Crystal; Case; Functional; Remark; Distance from C to its nearest bonded O neighbour [angstrom]; max. C-O bond distance [angstrom]; C–C bond length [angstrom]; z coordinate relative to the highest non-hydrogen atom of the slab without adsorbate [angstrom]
GaN(0001) with NH₃ adsorbed on a quarter of the first-layer Ga atoms and NH₂ on all the others; "C atom (in C2H3O2, which has no bond to the surface; bonded to 2 O and C) of reacted acetic acid (split into C2H3O2 (with no bond to the surface) and H (on N)), θ = 0.95 nm⁻²"; r2SCAN+rVV10; "the slab has an unscreened polarization field; other products may be lower"; 1.25; 1.28; 1.51; 2.7